1. 2H-MoS₂, N(S)–O(S) center, 2H polytype, at the measured lattice, charge -1, C3v symmetry, local vibrational mode: the 3rd highest of 3, shared by the defect's N and O: RPBE harmonic vibrational wavenumber 514 cm⁻¹
2. hydroxylated anatase TiO2(001), with 4.7 terminal OH per nm², band of the O-H stretch of hydrogen-bonded OH bonded to Ti (the lower in wavenumber of 2 such; 2 modes per cell), 1.3 nm² cell: GGA-PBEsol (remark: such values missed their lab check in r2SCAN+rVV10; the real surface's full reconstruction is left out) harmonic vibrational frequency (intensity-weighted average) 2605 cm⁻¹
3. 4H-SiC (P6₃mc), Mg(Si)–Ti(Si) center, 4H polytype, charge 0, C1 symmetry, local vibrational mode: the 2nd highest of 4, mostly of atoms other than the defect's Mg, in a phonon gap: RPBE at r²SCAN's lattice (remark: its lab check passed, but had no case like this; the ground state's spin is unsure) harmonic vibrational wavenumber 656 cm⁻¹
4. hydroxylated α-cristobalite SiO₂(101) (single silanols, 4.9 OH/nm²), band of the C-H stretch of CH bonded to two C and Hf (8 modes per cell) at the reacting site after the step O-H* + Hf(MeCp)2Me(OMe) → O-Hf(MeCp)2Me* + MeOH, 1.6 nm² cell: rev-vdW-DF2 (remark: such values missed their lab check in r2SCAN+rVV10; the product may have lower forms) harmonic vibrational frequency (intensity-weighted average) 3137 cm⁻¹
5. hydroxylated monoclinic HfO2(001), with 7.6 bridging OH per nm², band of the Hf-O stretch of OH bonded to two Hf (mixed with the antisymmetric Hf-O stretch of O bonded to three Hf; bend of OH bonded to two Hf; one mode per cell) at the reacting site before the step O-H* + (O)2HfCl2* → (O)3HfCl* + HCl (earlier: HfCl4 binds at O-H and loses Cl as HCl, then the grafted group loses Cl as HCl to another O-H; one surface proton had also moved), 1.1 nm² cell: GGA-PBEsol (remark: such values missed their lab check in r2SCAN+rVV10; less sure, as it couples to atoms that were held) ω_harm 413 cm⁻¹
6. p(2×2)-O on Ru(0001) at a quarter monolayer in hcp hollows, band of the symmetric C-H stretch of CH3 bonded to Pt (3 modes per cell) at the reacting site after the step Pt(MeCp)Me3 → C9H15Pt* + H* (Pt(MeCp)Me3 dissociates at a C-H bond of the ring's methyl), 1.0 nm² cell: r²SCAN+rVV10 (remark: such values missed their lab check in r2SCAN+rVV10; the product may have lower forms) harmonic vibrational frequency (intensity-weighted average) 3017 cm⁻¹, fundamental frequency in the Morse oscillator model 2886 cm⁻¹, harmonic wavenumber after deuteration (H → D) 2157 cm⁻¹
7. wurtzite GaN (P63mc), B on Ga's site next to a vacancy of N, charge +1, C3v symmetry, local vibrational mode: the highest of 5, 2-fold degenerate: r²SCAN harmonic vibrational wavenumber 920 cm⁻¹, harmonic vibrational frequency ω calculated with the smaller number of displacements used for comparing DFT functionals 928 cm⁻¹, ω_harm (defect B: ¹¹B → ¹⁰B) 951 cm⁻¹
8. otherwise hydrogen-covered silicon (110) face, band of the antisymmetric deformation of CH3 bonded to Si (2 modes per cell) at the reacting site after the step SiH3CH3(g) → SiH3* + CH3* (at two bonded surface atoms (bare Si and bare Si)), 1.3 nm² cell: rev-vdW-DF2 (remark: the product may have lower forms) harmonic vibrational frequency (intensity-weighted average) 1394 cm⁻¹
9. β-Si₃N₄(0001) surface terminated with 6.0 NH₂ and 6.0 NH per nm², band of the antisymmetric Si-N stretch of N bonded to Hf and two Si (one mode per cell) at the reacting site before the step N-HfCl2(NH2)* + NH3 → N-HfCl(NH2)2* + HCl (earlier: HfCl4 binds at N-H and loses Cl as HCl, then NH3 replaces the grafted group's Cl with NH2, releasing HCl), 1.5 nm² cell: GGA-PBEsol (remark: such values missed their lab check in r2SCAN+rVV10) ω_harm 1052 cm⁻¹
10. amorphous InGaZnO₄ with 6.9 OH/nm², band of the Ga-O stretch of OH bonded to Ga (the higher in wavenumber of 2 such; one mode per cell) at the reacting site before the step O-HfCl3* + H2O → O-HfCl2(OH)* + HCl (earlier: HfCl4 binds at O-H and loses Cl as HCl), 1.2 nm² cell: r²SCAN+rVV10 (remark: such values missed their lab check in r2SCAN+rVV10; one small patch, and a learned potential made the glass; other bonds also changed, which the equation doesn't show) ω_harm 677 cm⁻¹, harmonic wavenumber after deuteration (H → D) 665 cm⁻¹
11. bare Ir(111) surface, band of the rock of NH2 bonded to two Ir (2 modes per cell) at the reacting site after the step N2H4 → NH2* + NH2* (N2H4 dissociates at its N-N bond), 1.0 nm² cell: GGA-PBEsol (remark: such values missed their lab check in r2SCAN+rVV10; the product may have lower forms) harmonic vibrational frequency (intensity-weighted average) 707 cm⁻¹
12. (0001)-oriented α-Al₂O₃ with a hydroxylated surface (15.3 bridging OH sites/nm²), band of the Al-O stretch of OH bonded to two Al (one mode per cell) at the reacting site after the step O-H* + SiCl4 → O-SiCl3* + HCl, 1.4 nm² cell: rev-vdW-DF2 (remark: such values missed their lab check in r2SCAN+rVV10; the product may have lower forms; less sure, as it couples to atoms that were held) ω_harm 668 cm⁻¹
13. zinc-blende GaAs (F-43m), P(Ga) defect, charge +2, Td symmetry, local vibrational mode: the only one, 3-fold degenerate: RPBE at r²SCAN's lattice harmonic vibrational frequency (64-site supercell, single k-point) 342 cm⁻¹
14. bare Rh(111) surface, band of the antisymmetric deformation of CH3 bonded to two Rh (the higher in wavenumber of 2 such; one mode per cell) at the reacting site before the step Me* + H* → CH4 (earlier: CH4 dissociates at a bond to H), 1.0 nm² cell: r²SCAN+rVV10 (remark: such values missed their lab check in r2SCAN+rVV10) ω_harm 1445 cm⁻¹, harmonic wavenumber after deuteration (H → D) 1044 cm⁻¹
15. wurtzite AlN, Y(Al)–Nᵢ center, charge +3, C1 symmetry, local vibrational mode: the 2nd highest of 2: PBEsol at r²SCAN's lattice (remark: the structure may be metastable in r2SCAN) harmonic vibrational wavenumber 973 cm⁻¹
16. bare W(110) surface, band of the bend of CH bonded to two C and Ru (the 5th highest in wavenumber of 6 such; 2 modes per cell) at the reacting site after the step RuCp2 → Ru(C5H5)* + C5H5*, 1.1 nm² cell: GGA-PBEsol (remark: such values missed their lab check in r2SCAN+rVV10; the product may have lower forms) harmonic vibrational frequency (intensity-weighted average) 854 cm⁻¹
17. zinc-blende CdTe, F(Te)–Va(Cd) center, charge +1, Cs symmetry, local vibrational mode: the 2nd highest of 2 found about its light atoms: r²SCAN (remark: the structure may be metastable in r2SCAN) harmonic vibrational wavenumber 211 cm⁻¹, harmonic vibrational frequency (64-site supercell, single k-point) 212 cm⁻¹
18. wurtzite BeO, B(Be) defect, charge -3, C1 symmetry, local vibrational mode: the only one, mainly a stretch of O-B: HSE06 at r²SCAN's lattice (remark: its lab check passed, but had no case like this) harmonic vibrational wavenumber 1317 cm⁻¹
19. zinc-blende AlAs (F-43m), O(As)–Va(Al) center, charge -2, C3v symmetry, local vibrational mode: the 4th highest of 4, 2-fold degenerate, in a phonon gap: r²SCAN (remark: its lab check passed, but had no case like this) harmonic vibrational wavenumber 241 cm⁻¹, harmonic LVM frequency with the defect's ¹⁶O replaced by ¹⁸O 239 cm⁻¹